DFT results

In5AlAs2Sb4 [P3m1]
functional: MACE-MPA-0 (machine-learned potential)
E_f: -0.14 eV/atom

Cu4TiTeS3 [Cm]
functional: PBEsol
E_f: -0.54 eV/atom

Sr2CrO2Cl2 [I4/mmm]
functional: HSE06
remark: not the ground state
E_f: -2.54 eV/atom

Ba2AgCu2 [R-3m]
functional: r²SCAN+SOC
E_f: -0.03 eV/atom

PbSn2Te2Se [C2]
functional: LDA
remark: doubtful: it includes the strain energy of another functional's geometry
E_f: -0.31 eV/atom

SrAg4 [I4/mmm]
functional: SevenNet-l3i5 (machine-learned potential)
E_f: -0.19 eV/atom

CaInVF6 [P312]
functional: LDA
remark: doubtful: it includes the strain energy of another functional's geometry
E_f: -3.13 eV/atom

GaSeF [C2/m]
functional: rSCAN
remark: doubtful: it includes the strain energy of another functional's geometry
E_f: -1.57 eV/atom

Sn2SiGeSe6 [R3]
functional: MACE-MPA-0 (machine-learned potential)
E_f: -0.23 eV/atom

SnGe3 [R3m]
functional: PET-MAD-S 1.6 (machine-learned potential)
E_f: 0.04 eV/atom

YCuS2 [P2/m]
functional: r²SCAN
E_f: -1.63 eV/atom

LaAg2 [I4/mmm]
functional: PBEsol
E_f: -0.21 eV/atom

La4SeS3At4 [Cm]
functional: LDA
remark: doubtful: it includes the strain energy of another functional's geometry
E_f: -1.94 eV/atom

AgAu4Sn [F-43m]
functional: TM
E_f: 0.04 eV/atom

Ta2TiMo9 [Immm]
functional: PET-OMat-S (machine-learned potential)
E_f: -0.11 eV/atom

LaYO3 [P2/m]
functional: PBEsol
E_f: -3.51 eV/atom